{"compound": "dicobalt hexacarbonyl tert-butylacetylene adsorbed on Si0.5Ge0.5(100)-(2×1), with one H on each dimer atom", "system": "molecular adsorption, coverage 0.41 nm⁻²", "method": "RPBE-D3//r2SCAN+rVV10", "remark": "not checked against measurements; one random arrangement of the alloy", "electronic adsorption energy ΔE_ads, exothermic negative [eV]": -0.53}
{"compound": "TaP", "space_group": "I41md", "system": "free-standing 0.65 nm diameter [110] nanowire, 10 atoms per repeat, as Ta5P5", "method": "RPBE on rescaled r2SCAN geometries", "remark": "this method missed its lab check on elements' work functions; partly reconstructed from the ideal cut", "Φ [eV]": 4.27}
{"compound": "host Zn-O bond close to the interface of an amorphous HfO2 film on amorphous In3GaZn2O8", "system": "0.9 Å into the amorphous HfO2 from interface 1, total charge 0, reaction: among the atoms of Zn-O + HF, a step that breaks O-H and Hf-O and forms Zn-O, O-Hf and O-H", "method": "r2SCAN+rVV10", "remark": "one path at one site in one model; a more direct path may be much lower; more than one step, with one saddle converged; not checked against measurements", "transition-state energy, E_TS, with the bare neutral site and HF in the gas phase as the energy zero [eV]": -0.03}
{"compound": "metal–ferroelectric–metal stack (P4mm BaTiO3 (001) film, VN (001) electrodes, short-circuited)", "system": "17 cation planes thick, ending in BaO, rock-salt VN strained to fit the film, abrupt single-domain model, planes counted from the interface that the polarization points away from", "method": "r2SCAN+rVV10", "remark": "not checked against measurements", "local cation–anion polar displacement normal to the interface at cation plane 7 [Å]": 0.15, "local cation–anion polar displacement normal to the interface at cation plane 8 [Å]": 0.16, "local cation–anion polar displacement normal to the interface at cation plane 9 [Å]": 0.15, "local cation–anion polar displacement normal to the interface at cation plane 10 [Å]": 0.16, "local cation–anion polar displacement normal to the interface at cation plane 11 [Å]": 0.14, "local cation–anion polar displacement normal to the interface at cation plane 12 [Å]": 0.15}
{"compound": "amorphous 10:1:1 indium-gallium-zinc oxide", "system": "In atom (bonded to 5 O at 2.05 to 2.23 Å), defect-free quenched configuration #4", "method": "LAK on r2SCAN geometries", "remark": "such values missed their lab check, which had only other elements; a learned potential made the glass", "¹¹⁵In NQCC (C_Q) [MHz]": 112}
{"compound": "bare W(110) surface", "system": "reaction Mo(NMe2)4 → Mo(NMe2)3* + NMe2* (Mo(NMe2)4 = tetrakis(dimethylamido)molybdenum) at a full inhibitor layer of (dimethylamino)trimethylsilane (bound by SiMe3(NMe2) → SiC5H14N* + ½ H2; 2.0 per nm²), less one molecule per cell,, cell footprint 1.48 nm²", "method": "rev-vdW-DF2//r2SCAN+rVV10", "remark": "not checked against measurements", "apparent barrier (transition state vs. separated reactants) [eV]": -1.95, "reaction barrier from the adsorbed state [eV]": 0.64, "increase in TS energy caused by the inhibitor, relative to the uninhibited surface, each at its best site [eV]": 2.29, "ΔE, separated reactants → adsorbed products [eV]": -2.29}
{"compound": "nickel monosilicide", "space_group": "Pnma", "system": "randomly distributed O interstitials, defect-to-lattice-site ratio 12.0:100", "method": "PBEsol", "remark": "a cell changed shape, which a film might not allow; not fully relaxed", "N(E_F) [states/(eV atom)]": 0.34}
{"compound": "single Fe atom on freestanding 1H-MoS2 monolayer with two adjacent S vacancies in the top S layer", "system": "landing site when arriving from above, periodic 79-atom sheet", "method": "r2SCAN+rVV10", "HOMO energy relative to the vacuum level on the atom's side [eV]": -5.28, "LUMO energy relative to the vacuum level on the atom's side [eV]": -4.76}